DFT results

Q: What does PBEsol give for ordered Ta0.5Nb0.5Te4 (P422, tetragonal)?
A: The cell volume per atom is 28.4 Å³/atom.

Task: estimate the r2SCAN result for ordered In0.5Ga0.5P (P3m1, trigonal).
Answer: cell volume per atom 22.9 Å³/atom

Q: What does PET-OMat-S (machine-learned potential) give for ordered Si0.25Ge0.75 (P3m1, trigonal)?
A: The cell volume per atom is 22.9 Å³/atom.

Q: What does PET-OMat-S+D3(BJ) (machine-learned potential) give for ordered InSe0.5Te0.5 (Cm, monoclinic)?
A: The cell volume per atom is 32.3 Å³/atom.

Q: What does LDA give for GaLiC (F-43m, cubic)?
A: The cell volume per atom is 9.6 Å³/atom.

Task: estimate the PW91 result for PbInLa12Mg2 (P1, triclinic).
Answer: cell volume per atom 34.1 Å³/atom

Q: What does revPBE give for Na6AsPSe8 (P-4)?
A: The cell volume per atom is 27.2 Å³/atom.

Q: What does PBEsol give for AlZr2C MAX phase?
A: The cell volume per atom is 17.0 Å³/atom.